DFT results

GGA-PBEsol gives MgSiSbAs in I212121 a calculated direct gap Eg,dir of 0.559 eV.
GGA-PBEsol predicts that Pd4Mg3Al in P4/mmm (P4/mmm order with 33% unlike pairs) (remark: doubtful) has an energy relative to the Im-3m ordering of -7.389 meV/atom.
HSE06 hybrid DFT predicts that Bi1 Pd8 Sn2 in C2/m, #12 (-1.6% uniaxial strain along [100]) has a V/N of 16.9 Å^3/atom.
HSE06 hybrid DFT gives Ir1 Sn8 in P-62m, #189 a DOS within ~0.2 eV of EF of 0.417 states/eV per atom.
N12 gives Zr4MoCN4 in Imm2 a DOS within ~0.2 eV of EF of 0.384 states/eV per atom.
rVV10 predicts that C12H4N4S3 in Pna21, #33 (at 3 GPa) has a lowest optical-branch frequency at the BZ center (negative for an imaginary mode) of 29.27 1/cm.
MACE-MPA-0 (machine-learned potential) predicts that Co7 Rh5 in P3m1, #156 has a V/N of 12.6 Å^3/atom.
HSE06 hybrid DFT predicts that Al4 Mg1 Pd5 in P4/mmm, #123 has a calculated bandgap of 0.00 eV.
r2SCAN meta-GGA gives C5 Ta1 Ti4 in I4/m, #87 (at 10 GPa) a calculated bandgap of 0.00 eV.
PET-MAD-S 1.6+D3(BJ) (machine-learned potential) gives Bi4 S3 Sc4 Se8 Te1 in Pm, #6 an arithmetic mean of the Voigt and Reuss shear moduli of 20.27 GPa, a modulus of elasticity (Hill average) of 51.07 GPa and an isotropic Poisson ratio (VRH) of 0.260.
rev-vdW-DF2 gives Br2 O1 in I41/amd, #141 (at 0.5 GPa) a V/N of 22.1 Å^3/atom.
GGA-PBEsol predicts that Er1 O6 Pb2 Sb1 in Fm-3m, #225 has a theoretical density of 9.303 g/cm³, an average nearest-neighbour interatomic distance of 2.188 Å, a lattice parameter a of 8.295 Å and a ⟨dNN⟩ (Sb site, 6-fold coordination) of 1.977 Å.
PBEsol+D3(BJ) predicts that CaClI in C2/m (remark: doubtful) has a CBM effective mass of 0.70 m_0.
PET-OMAD-S (machine-learned potential) gives As3 Ga7 P3 Sb1 in Imm2, #44 a bulk modulus K of 67 GPa.
HSEsol gives nickel digermanide in C2/m, #12 a calculated bandgap of 0.00 eV.
SCAN gives As1 Ga3 In1 Sb3 in R3m, #160 (remark: doubtful: it includes the strain energy of another functional's geometry) an E_form of -0.19 eV atom⁻¹.
r2SCAN meta-GGA predicts that Cd1 Hf1 N2 in I41/amd, #141 has a V/N of 12.7 Å^3/atom.
HSE06 hybrid DFT predicts that Al6 Ga1 In1 P8 in Cm, #8 has a theoretical density of 2.930 g/cm³, an average nearest-neighbour interatomic distance of 2.375 Å, a lattice parameter a of 26.48 Å, a b-axis length of 3.895 Å, a c-axis lattice parameter of 6.755 Å and a conventional unit cell angle β of 104.8 deg.
DD-RSH-CAM predicts that Cs2 O8 Sr1 Te2 in R-3m, #166 has a calculated direct gap Eg,dir of 7.132 eV.
GGA-PBEsol predicts that Rb2SnH5F in I4mm has a calculated direct gap Eg,dir of 2.034 eV.
DFT-LDA gives Hf2ZrSe4Te2 in P-3m1 (+1% biaxial strain in the (0001) plane) a DOS within ~0.2 eV of EF of 0.170 states/eV per atom.
HSE06 hybrid DFT gives TiNiAl4 in P2/c a calculated bandgap of 0.00 eV.
PET-MAD-S 1.6 (machine-learned potential) gives Ag1 K5 O2 Te1 in P4/mmm, #123 a bulk modulus K of 24 GPa.
HSE06 hybrid DFT gives Au1 Cu2 Pd1 Sn2 in P4/nmm, #129 (remark: doubtful: it includes the strain energy of another functional's geometry) an E_form of -0.22 eV atom⁻¹.
HSE06 hybrid DFT gives LiZrNiIn in P4222 a DOS within ~0.4 eV of EF of 0.370 states/eV per atom.
GGA-PBEsol gives Cr1 N5 Nb2 Ti2 in R-3m, #166 (R-3m order with 29% unlike pairs) a DOS within ~0.4 eV of EF of 0.431 states/eV per atom, an electron spin polarization in an energy window around EF of -1.97 % and a max. atomic spin moment ms of 1.966 μ_B.
MACE-MPA-0 (machine-learned potential) gives Ag2 Pb1 Se3 in Cmc21, #36 an E_form of -0.15 eV atom⁻¹.
HSE06 hybrid DFT gives Fe9Al2Zn in P-3m1 a calculated bandgap of 0.00 eV.
GGA-PBEsol predicts that B6 Mn23 in Fm-3m, #225 (at 1.5 GPa) (remark: doubtful) has an elastic stiffness coefficient c44 of 158.5 GPa, a max. atomic spin moment ms of 2.171 μ_B, an isotropic Poisson ratio (VRH) of 0.286, a longitudinal wave speed cL in a polycrystal of 7.603 km s⁻¹, a speed of sound (shear waves, polycrystal) of 4.164 km s⁻¹ and a θD from elastic constants of 652.9 K.
PET-MAD-S 1.6 (machine-learned potential) gives Ge1 Mg1 Se2 in P4/mmm, #123 an arithmetic mean of the Voigt and Reuss shear moduli of 39.59 GPa, a modulus of elasticity (Hill average) of 97.98 GPa, an elastic stiffness coefficient c11 of 111.6 GPa, an elastic stiffness coefficient c12 of 48.21 GPa, an elastic stiffness coefficient c13 of 26.97 GPa and an elastic stiffness coefficient c33 of 131.8 GPa.
rev-vdW-DF2 predicts that carbon ditelluride in P42/mnm, #136 (at 3 GPa) has a calculated direct gap Eg,dir of 0.625 eV.
r2SCAN meta-GGA predicts that Au1 Ir1 S4 in P2/m, #10 has an E_form of -0.35 eV atom⁻¹.